Computed values

Formula; Space group; Functional; Spin-Hall conductivity (SHC) at the r²SCAN level [ħ/e S/cm]; Collinear spin Hall conductivity from r2SCAN with spins parallel to the spin current [ħ/e S/cm]
Pt5SbSe3; Pc; r2SCAN, intrinsic part, bands filled at 300 K; 194; 474
Ir2B; P63/mmc; r2SCAN, intrinsic part, bands filled at 300 K; 81; 369
trigonal BiSnTe; P3̄m1, No. 164; r2SCAN, intrinsic part, bands filled at 300 K; 647; 158
TaTe5; Cmcm; r2SCAN, intrinsic part, bands filled at 300 K; 182; 100
trigonal TiTa₁₀Nb₃C₇; P3, No. 143; r2SCAN, intrinsic part, bands filled at 300 K; -1215; 93
monoclinic Pd₄Au₆Po₄Te₇; C2/m, No. 12; r2SCAN, intrinsic part, bands filled at 300 K; 734; 394
tetragonal ordered PaGe₀.₅Si₂.₅; P4/mmm, No. 123; r2SCAN, intrinsic part, bands filled at 300 K; -444; 25
orthorhombic ordered Hf₂W₀.₅Mo₀.₅Te₂; Cmmm, No. 65; r2SCAN, intrinsic part, bands filled at 300 K; -278; 211